Benchmark for SmTlSe2 (R-3m)

### Lattice constant a
| source | value | notes |
|---|---|---|
| DFT (PBEsol) | 4.238 Å | calculated |
| expt. | 4.27 Å | α-NaFeO2 type |

### Lattice constant c
| source | value | notes |
|---|---|---|
| DFT (PBEsol) | 22.21 Å | calculated |
| expt. | 23.1 Å | α-NaFeO2 type |